DFT results

| compound | symmetry | case | theory | remark | result |
|---|---|---|---|---|---|
| bare Mo(110) | - | reaction SiH3(NiPr2) → SiH2(NiPr2)* + H* (SiH3(NiPr2) = (diisopropylamino)silane), 1.12 nm² cell | RPBE//r2SCAN+rVV10 | not checked against measurements | reaction energy (from the separated reactants to the adsorbed products) -2.11 eV |
| beta-Si<sub>3</sub>N<sub>4</sub> | - | C<sub>Si</sub>-O<sub>N</sub> associate, energetically preferred configuration in each charge state | r2SCAN | not checked against measurements | transition level above valence band (+1/0) 2.58 eV; pressure coefficient of the transition level's height above the valence band (+1/0) 4 meV/GPa; pressure coefficient of the transition level's depth below the conduction band (+1/0) 10 meV/GPa |
| TS for the gas-phase reaction of Si(OCH<sub>3</sub>)<sub>3</sub>(CH<sub>2</sub>CH<sub>2</sub>CH<sub>3</sub>) with cyclo[CH<sub>2</sub>SiH<sub>2</sub>CH<sub>2</sub>SiH<sub>2</sub>] to give Si(OCH<sub>3</sub>)<sub>2</sub>(CH<sub>2</sub>CH<sub>2</sub>CH<sub>3</sub>)(CH<sub>2</sub>SiH<sub>2</sub>CH<sub>2</sub>SiH<sub>2</sub>OCH<sub>3</sub>) | - | singlet path; second reactant: a molecular model of a carbosilane ring of two Si; surface modeled: a low-k organosilicate | ωB97X-D3(BJ) | - | magnitude of the imaginary frequency 192 cm-1; total Hirshfeld charge on the first reactant's atoms 0.16 e |
| Au_2 cluster on the clean GaN(10-10) surface | - | before reaction with the surface | r2SCAN+rVV10 | this method missed its lab check | energy of the heaped or upright form less the flat-lying form 0.84 eV |
| indium gallium oxide (amorphous, 3 In per 1 Ga) | - | O atom (bonded to 4 In; 2.88 Å from the defect) at an O vacancy (charge 0; the missing O was bonded to 3 In; nearest metals In at 1.8 Å, In at 2.2 Å, In at 2.3 Å, In at 2.8 Å and Ga at 3.8 Å) | HSE06 on r2SCAN geometries | such values missed their lab check; a learned potential made the glass | quadrupole coupling C_Q of ¹⁷O 3.80 MHz |
| an N vacancy near the interface of Si3N4 on the polar faces of Al0.25Ga0.75N | - | 3.7 Å into the amorphous Si3N4 from interface 2, the N face, (000-1), of Al0.25Ga0.75N against Si3N4, at a site bonded to 3 Si | HSE06 | one site in one model; one charge is only metastable; the glass itself may hold the carrier; this method missed its lab check; includes rebonding | vertical level above valence band of Al0.25Ga0.75N (charge +2 to +1) 1.87 eV; relaxation energy after the vertical transition (charge +2 to +1) 1.45 eV; mass-weighted displacement ΔQ between the charge states (+2/+1) 2.3 amu^½ Å |
| wurtzite AlN with Ga on 83.3% of the cation sites | - | stress-free, one quasi-random Ga40Al8N48 cell, single domain | PBEsol | not checked against measurements | piezoelectric constant e33 0.84 C/m²; piezoelectric constant e31 -0.46 C/m²; piezoelectric constant e15 -0.31 C/m²; piezoelectric constant e31,f of a clamped film -0.67 C/m² |
| individual Ag atom on the (110) surface of Ta | - | - | r2SCAN+rVV10 | - | distance to the nearest Ta atom (at the easiest hop's saddle) 2.71 Å; height above the clean surface's outermost atom (at the easiest hop's saddle) 2.24 Å; Bader charge (at the easiest hop's saddle) -0.37 e; magnitude of its Hirshfeld spin moment (at the easiest hop's saddle) 0.00 μB |
| amorphous In-Ga-Zn-O (In:Ga:Zn = 1:1:2) | - | Zn atom (bonded to 4 O; 3.53 Å from the defect) at interstitial H (charge -1; as H on metal; nearest metals Zn at 1.7 Å, In at 1.9 Å, Ga at 2.9 Å, Zn at 3.4 Å and Zn at 3.5 Å) | r2SCAN | such values missed their lab check; a learned potential made the glass; usually not the lowest form at this charge | quadrupole coupling C_Q of ⁶⁷Zn -12.7 MHz; field-gradient asymmetry η 0.80 |
| gas-phase reaction Ru(PhEt)(dmbd) → Ru(dmbd) + PhEt | - | PhEt: ethylbenzene, dmbd: 2,3-dimethylbutadiene | a collision-limit estimate on r2SCAN-D4//PBE0-D3(BJ) | not checked against measurements | log10 of an upper bound on the high-pressure rate constant in s⁻¹ (200 °C) -13.5; log10 of an upper bound on the high-pressure rate constant in s⁻¹ (300 °C) -7.6; log10 of an upper bound on the high-pressure rate constant in s⁻¹ (400 °C) -3.4 |
| Si | - | F<sub>i</sub> defect, -1 charge state, 1 × 10²⁰ defects per cm³, excluding phonon scattering by free carriers | r2SCAN + T-matrix and Boltzmann transport | this method missed its lab check on dopants that give free carriers | mean phonon-defect scattering rate from the force-constant change alone (1 THz) 0.030 ns⁻¹; mean phonon-defect scattering rate from the force-constant change alone (1.5 THz) 0.18 ns⁻¹; mean phonon-defect scattering rate from the force-constant change alone (2 THz) 0.81 ns⁻¹; mean phonon-defect scattering rate from the force-constant change alone (3 THz) 97 ns⁻¹; mean phonon-defect scattering rate from the force-constant change alone (4 THz) 110 ns⁻¹; mean phonon-defect scattering rate from the force-constant change alone (6 THz) 55 ns⁻¹ |
| the gas-phase reaction WCl5 + Si(OCH3)(OSiH3)3 → W(OSi(OSiH3)3)Cl4 + CH3Cl | - | second reactant: a molecular model of a methoxy group; surface modeled: silica | r2SCAN-D4//ωB97X-D3(BJ) | not checked against measurements; strong spin-orbit coupling is left out | transition-state enthalpy at 298 K (relative to the separated reactants, doublet path, step 2 of 2) 10.0 kJ/mol |
| outward diffusion of O at the Si-terminated NiSi2(111) surface | - | 2.0 O atoms/nm², from its most stable site up to 2.58 Å deep to that on the surface | r2SCAN+rVV10 on rescaled rev-vdW-DF2 geometries | not checked against measurements | overall barrier (without zero-point energy) 1.17 eV |
| HCl/hydroxylated β-Ga<sub>2</sub>O<sub>3</sub>(010) (HCl coverage 0.7 nm⁻², initial terminal OH 5.8 nm⁻², initial bridging OH 5.8 nm⁻²) | - | reaction HCl(g) → HCl(surface, split or whole), simulation cell with a 1.37 nm² cross-section parallel to the surface | RPBE//r2SCAN+rVV10 | not checked against measurements | mean reaction energy (from zero up to this coverage) -0.73 eV |
| wurtzite ZnO(0001) thin-film capacitor with its top and bottom Ir(111) electrodes shorted together | - | 8 cation planes thick, fcc Ir strained to fit the film, abrupt single-domain model, at the interface that the polarization points away from | r2SCAN+rVV10 | not checked against measurements | distance from the film's outermost cations to the electrode's first plane 2.73 Å; buckling of the electrode's first plane 0.13 Å; Bader charge of the nearer half of the electrode 2.37 e/nm²; mean Bader charge of the film's outermost O -1.15 e; greatest height of the film's O beyond its outermost cations 0.63 Å |
| gas-phase dissociation Ge(dmamp)2 → Ge(dmamp) + dmamp | - | dmamp: 1-dimethylamino-2-methyl-2-propoxo | B2GP-PLYP-D3(BJ)//ωB97X-D3(BJ) | not checked against measurements | bond dissociation energy at 0 K 4.30 eV |
| amorphous SiO2 with 4.1 OH per nm², carrying the product of Ru(chd)(CO)3 → Ru(chd)(CO)2* + CO | - | H2 adsorbed, cell footprint 1.45 nm² | transition-state theory on optB88-vdW//r2SCAN+rVV10 | not checked against measurements; one patch of a glass that a learned potential made; the precursor's own reaction is doubtful; the slab has a lower form | log10 of the rate constant of molecular desorption in s⁻¹ (150 °C) 12.6; log10 of the rate constant of molecular desorption in s⁻¹ (250 °C) 12.5; log10 of the rate constant of molecular desorption in s⁻¹ (350 °C) 12.4; log10 of the rate constant of molecular desorption in s⁻¹ (450 °C) 12.3 |
| H atom elimination from SnH(OH)2 upon gas-phase electron capture to leave the Sn(OH)2⁻ anion | - | - | PBE0-D3(BJ)//ωB97X-D3(BJ) | not checked against measurements | thermochemical threshold energy at 0 K 0.35 eV |
| c-In<sub>2</sub>O<sub>3</sub> | - | Co<sub>In</sub> defect, charge 0, spin 2, on the In site with 6 O at a mean 2.18 Å, about S6 symmetry, nucleus: In with 6 O at 2.13 to 2.23 Å, 3.31 Å from the atom with the most spin, mean of 6 alike | HSE06 | - | quadrupole coupling eQVzz/h of ¹¹⁵In 115 MHz; field-gradient asymmetry η 0.85; net spin on the atom (in its Voronoi cell) 0.001 electrons |
| OC(O)CFO(a) → OC(O)CO(a) + F(a) on the Cu(111) facet | - | - | harmonic transition-state theory on RPBE//rev-vdW-DF2 | - | log10 of the forward rate constant in s⁻¹ (200 °C) -3.2; log10 of the forward rate constant in s⁻¹ (300 °C) -0.5; log10 of the forward rate constant in s⁻¹ (400 °C) 1.5; log10 of the backward rate constant in s⁻¹ (300 °C, per site at unit coverages) 7.9 |
| gaseous CF2=CH⁺ | - | triplet, cation of: 2,2-difluorovinyl radical | ωB97X-D3(BJ) | a ground state's spin is unsure | zero-point energy 0.649 eV; lowest harmonic wavenumber 411 cm-1; highest harmonic wavenumber 3232 cm-1 |
| Mg substituting for Al at the Σ5 (310)[001] symmetric tilt grain boundary in CsCl-type NiAl | - | one solute atom per 0.78 nm² | RPBE | not checked against measurements | Rice-Wang change in the work of separation per solute atom (negative if embrittling) (solute left where the cleavage finds it) 0.01 eV |
| a-HfO<sub>2</sub> (6.7 OH/nm²) | - | surface O atom (bonded to 4 Hf; 3.2 Å below the surface's top heavy atom; one of 2 alike) | r2SCAN+rVV10 | one small patch, and a learned potential made the glass | shortest bond length O-Hf 2.00 Å; longest bond length O-Hf 2.79 Å |
| AlMe2(OiPr) adsorbed on a free monolayer of MoS2 | - | non-dissociative adsorption, θ = 0.72 nm⁻² | ωB97M-V//r2SCAN+rVV10 | not checked against measurements; counts from the monomer, though the vapour can be largely dimers | adsorption energy (negative if bound) -0.78 eV |
| Ti-substituted Pbca ZrO<sub>2</sub> (antipolar orthorhombic), Ti/(all cations) = 37.5% | - | fully relaxed, single Zr<sub>20</sub>Ti<sub>12</sub>O<sub>64</sub> SQS | PBEsol | not checked against measurements | energy relative to the monoclinic phase 78.7 meV per formula unit |
| a single W adatom on Rh(100) | - | - | transition-state theory on PBEsol with r2SCAN+rVV10's prefactor | the same calculation in r2SCAN+rVV10 missed its lab check on barriers; the adatom is metastable, as it's lower once it enters or rearranges the surface | rate per path of hopping in the easiest direction (25 °C) 1.3e-15 s⁻¹; rate per path of hopping in the easiest direction (100 °C) 3.9e-10 s⁻¹; rate per path of hopping in the easiest direction (250 °C) 0.00068 s⁻¹; rate per path of hopping in the easiest direction (400 °C) 2.0 s⁻¹ |
| cubic TaC | Fm-3m, No. 225 | F interstitial migration, at the energy minimum F displaces one C atom and sits on its lattice site | r2SCAN + harmonic transition-state theory | not checked against measurements; one saddle of the network is mostly a move of host atoms, with an assumed prefactor; most of the impurity would be trapped at vacancies, so a measured diffusivity would be lower | log10 of the diffusivity in m²/s (100 °C) -24.6; log10 of the diffusivity in m²/s (400 °C) -17.2; log10 of the diffusivity in m²/s (800 °C) -13.8; activation energy of diffusion (Arrhenius slope at 400 °C) 1.22 eV; log10 of the diffusion prefactor D0 in m²/s (400 °C) -8.1 |
| NH<sub>3</sub>-assisted hydrolysis of the In–P bond in the InP cluster model In(OH)<sub>2</sub>(H<sub>2</sub>O)-PH<sub>2</sub> in aqueous solution | - | hydrolysis in 1 M etchant with 3 extra explicit solvent waters | PBE0-D3(BJ)/SMD//B3LYP-D4 | this method missed its lab check; the change with temperature is unreliable; the metal has fewer neighbors than in many solids, so may react far more easily than its film; the metal may hold too few waters; ωB97M-V's barriers on metals are below measured ones | log10 of the Eyring rate per bond in s⁻¹ (80 °C, 1 mol/L of etchant) -2.3 |
| clean TiN(100) | - | reaction [C4H3S]* + Ru(tmm)(CO)3 → [C4H3S]Ru(tmm)(CO)2* + CO (Ru(tmm)(CO)3 = tricarbonyl(trimethylenemethane)ruthenium) at a full inhibitor layer of thiophene (bound by thiophene → C4H3S* + ½ H2; 3.9 per nm²), 1.78 nm² supercell, gas pressure 10 Pa | transition-state theory on optB88-vdW//r2SCAN+rVV10 | not checked against measurements; with estimated vibrations | log10 of the net rate per site in s⁻¹, ignoring competing reactions (150 °C) -12.9; log10 of the net rate per site in s⁻¹, ignoring competing reactions (250 °C) -10.9; log10 of the net rate per site in s⁻¹, ignoring competing reactions (350 °C) -9.5 |
| orthorhombic Ta<sub>3</sub>O<sub>8</sub> | Pmma, No. 51 | - | r2SCAN+rVV10//rev-vdW-DF2 | not checked against measurements; open d shells are described poorly without a U | harmonic enthalpy of formation at 298 K (from solid Ta and O2 gas at 1 bar) -2.878 eV/atom |
| glassy InGaZnO<sub>4</sub> | - | O atom (bonded to 2 In and 1 Zn; 3.42 Å from the defect) at interstitial H (charge -1; as H on metal; nearest metals Zn at 1.8 Å, In at 2.0 Å, Ga at 2.8 Å, Ga at 3.1 Å and In at 3.2 Å) | r2SCAN | not checked against measurements; a learned potential made the glass; usually not the lowest form at this charge; without the cell's charged background, about 0.2 eV higher per unit of positive charge; with the core hole its sign may differ | initial-state O 1s binding-energy shift (relative to its element's mean in the defect-free film) -0.15 eV; initial-state O 1s binding-energy shift (relative to the same atom without the defect) 0.07 eV |
| SiHClBrI → SiHClI + Br (gas phase) | - | - | CCSD(T)//ωB97X-D3(BJ) | not checked against measurements | bond dissociation energy at 0 K 3.83 eV |